Computed values

We ran r²SCAN on the Ca3Zn3Ga8 (130) surface (Immm, No. 71) and found that its E_surf is 0.84 J m-2.
When Mo11FeSi24 (C2, No. 5) is calculated with r²SCAN, the highest magnetic moment on any atom is 2.02 Bohr magnetons, the magnetic polarization J is 0.00 T and the energetic preference for ferromagnetism over the lowest-lying alternative ordering is -9 meV per magnetic atom.
We ran HSE06 on HfZr2N4 (Pnma, No. 62) and found that its theoretical VBM–CBM gap is 1.98 eV.
We ran r²SCAN on the point defect Ne_i in GeSi3 (P-4m2, No. 115) and found that its binding energy of a single interstitial Ne atom is -2.33 eV, its volume occupied by a single inserted Ne atom is 11.2 Å^3 and its change in total magnetic moment of the cell on adding one Ne atom is 0.00 Bohr magnetons.
We ran r2SCAN+rVV10 on YSc2AsTe3 (P2_1/m, No. 11) and found that its ΔEf is -1.50 eV/atom.
We ran r²SCAN on the (110) surface of CaAg2In (Fm-3m) and found that its work function Φ is 3.24 eV.
When alpha-Se4N4 is calculated with r2SCAN+rVV10, the crystal density is 4.26 g/cm3, the decomposition energy ΔEd (compound minus competing phases) is 832 meV atom⁻¹ and the atomisation energy per atom is 2.94 eV/atom. Experiment gives it a density of 4.2 g/cm³ (monoclinic).
We ran r²SCAN on CsK2Cu3As2 (R-3m, No. 166) and found that its modulus of rigidity is 14 GPa and its Young's modulus E is 36 GPa.
We ran r2SCAN, with faces that a learned potential relaxed and DFT didn't on Nb6PtAu (Pm-3, No. 200) and found that its E_f (5 nm NP, from slabs relaxed by MLIP, not DFT) is 0.078 eV/atom.
When Na2ZnS2 (Ibam, No. 72) is calculated with HSE06, the theoretical VBM–CBM gap is 3.57 eV.
We ran r2SCAN+rVV10 on IrSbTe (P2_13, No. 198) and found that its γ_(001) for the most stable termination is 0.961 J m-2.
When MgAs2 (I4_122, No. 98) is calculated with r²SCAN, the modulus of rigidity is 20 GPa and the Young's modulus E is 53 GPa.
When La7Ga16OsO36 (Cm, No. 8) is calculated with r²SCAN, the modulus of rigidity is 52 GPa and the Young's modulus E is 138 GPa.
We ran r²SCAN on Mo2NiSb (C2/m, No. 12) and found that its modulus of rigidity is 56 GPa and its Young's modulus E is 153 GPa.
When CuSiSbTe (R3m, No. 160) is calculated with r2SCAN+rVV10, the magnetic moment per atom is 0.00 Bohr magnetons per atom.
When HfZr2C2 (C2/m, No. 12) is calculated with r²SCAN, the modulus of rigidity is 114 GPa and the Young's modulus E is 279 GPa.